Compound  Symmetry  Case  Theory  Substitutional energy [eV]
monoclinic Hg₂S₂SeZn  Cm, monoclinic  P-on-S substitution (P_S) (site 4 of 4), 1/12 substitution  PET-OMat-S (machine-learned potential)  1.23